DFT results

Q: What does r2SCAN+rVV10 give for Pt2VSe6 in P21/m?
A: The 5d orbital population per Pt atom (occupied states) is 8.4, the barycentre of the filled part of the Pt 5d band referenced to the Fermi energy is -4.27 eV, the 3d orbital population per V atom (occupied states) is 3.7, the barycentre of the filled part of the V 3d band referenced to the Fermi energy is -2.18 eV, the 4p orbital population per Se atom (occupied states) is 4.3 and the barycentre of the filled part of the Se 4p band referenced to the Fermi energy is -3.33 eV.

Q: What does r2SCAN give for LaPtGaSi in Cmcm?
A: The minimum platinum–silicon bond distance d_min is 2.45 Å, the NN Ga–Ga separation is 2.54 Å and the minimum lanthanum–silicon bond distance d_min is 3.23 Å.

Q: What does r2SCAN+U give for lithium iron osmium oxide (Li2FeOsO6) in No. 146?
A: The magnitude of the Fe spin magnetic moment with spin-orbit coupling is 3.86 μ_B, the magnitude of the Os spin magnetic moment with spin-orbit coupling is 0.35 μ_B and the net μ_spin (SOC) is 4.04 μB per formula unit.

Q: What does r2SCAN give for Y2Sc4Si3O2 in I4/mmm?
A: The interband part of Im ε(ω) at a photon energy of 0.5 eV is 32, the interband part of Im ε(ω) at a photon energy of 0.75 eV is 16, the interband part of Im ε(ω) at a photon energy of 1 eV is 14, the interband part of Im ε(ω) at a photon energy of 1.25 eV is 15, the interband part of Im ε(ω) at a photon energy of 1.5 eV is 14 and the interband part of Im ε(ω) at a photon energy of 2 eV is 13.

Task: estimate the r2SCAN result for intermetallic Pd4Au3 in No. 71.
Answer: NN Pd–Pd separation 2.80 Å and minimum palladium–gold bond distance d_min 2.81 Å

Q: What does r2SCAN give for AcPuO5H in C2/c?
A: The cell volume per atom is 14.3 Å³ per atom.

Task: estimate the r2SCAN+rVV10 result for thallium yttrium neptunium sulfide (Tl4YNp3S8) in No. 166.
Answer: magnitude of the Np spin magnetic moment with spin-orbit coupling 3.48 μ_B

Task: estimate the r2SCAN+U result for KGdCoO3 in Cmcm.
Answer: 3d orbital population per Co atom (occupied states) 7.2, mean energy of the filled cobalt 3d states measured from the valence band edge -3.35 eV, 2p orbital population per O atom (occupied states) 5.1 and mean energy of the filled oxygen 2p states measured from the valence band edge -2.74 eV

Q: What does r2SCAN give for intermetallic LaMg2GaSn in No. 107?
A: The 5d orbital population per La atom (occupied states) is 2.2, the barycentre of the filled part of the La 5d band referenced to the Fermi energy is -1.97 eV, the 4f orbital population per La atom (occupied states) is 0.1, the barycentre of the filled part of the La 4f band referenced to the Fermi energy is -1.37 eV, the 4s orbital population per Ga atom (occupied states) is 1.4 and the barycentre of the filled part of the Ga 4s band referenced to the Fermi energy is -6.55 eV.

Task: estimate the r2SCAN result for magnesium gallium aluminum oxide (MgGaAlO4) in No. 91.
Answer: EFG V_zz (Mg) 0.032 ×10²¹ V/m², asymmetry parameter of the electric field gradient at Mg 0.11, magnitude of e²qQ/h at the Mg site 0.156 MHz, highest Mg NQR frequency 0.047 MHz, EFG V_zz (Ga) -2.74 ×10²¹ V/m² and asymmetry parameter of the electric field gradient at Ga 0.08

Q: What does r2SCAN give for Sr5NbN4F2 in No. 38?
A: The EFG V_zz (Nb) is 0.40 ×10²¹ V/m², the asymmetry parameter of the electric field gradient at Nb is 0.06, the magnitude of e²qQ/h at the Nb site is 3.11 MHz, the highest Nb NQR frequency is 0.519 MHz, the EFG V_zz (F) is -1.63 ×10²¹ V/m² and the asymmetry parameter of the electric field gradient at F is 0.38.

Task: estimate the r2SCAN+U result for zinc iron tin oxide (ZnFeSnO4) in No. 91.
Answer: calculated bandgap energy 0.65 eV